Simulation summary

With r²SCAN, we obtain for Pu5Pt3 (P63/mcm) an intraband plasma frequency of 0.94 eV, a √⟨v_F²⟩ of 1.07 ×10⁵ m/s, a product of resistivity and mean free path of 68.7 ×10⁻¹⁶ Ω m², a smallest intraband plasma frequency of 0.72 eV, a maximum plasma frequency of 1.27 eV and a figure of merit ρλ along the optimal transport axis of 39.4 ×10⁻¹⁶ Ω m².
With r²SCAN, we obtain for RuPd7 (Fm-3m) an intraband plasma frequency of 3.43 eV, a √⟨v_F²⟩ of 2.27 ×10⁵ m/s and a product of resistivity and mean free path of 11.4 ×10⁻¹⁶ Ω m².
Calculations on HfPt9Sn2 (P4/mmm) with r²SCAN yield an intraband plasma frequency of 2.01 eV, a √⟨v_F²⟩ of 2.99 ×10⁵ m/s, a product of resistivity and mean free path of 38.9 ×10⁻¹⁶ Ω m², a smallest intraband plasma frequency of 1.74 eV, a maximum plasma frequency of 2.13 eV and a figure of merit ρλ along the optimal transport axis of 34.9 ×10⁻¹⁶ Ω m².
With r²SCAN, we obtain for MnPd6Al5 (Cmmm) an intraband plasma frequency of 5.80 eV, a √⟨v_F²⟩ of 7.61 ×10⁵ m/s, a product of resistivity and mean free path of 11.6 ×10⁻¹⁶ Ω m², a smallest intraband plasma frequency of 5.27 eV, a maximum plasma frequency of 6.50 eV and a figure of merit ρλ along the optimal transport axis of 9.44 ×10⁻¹⁶ Ω m².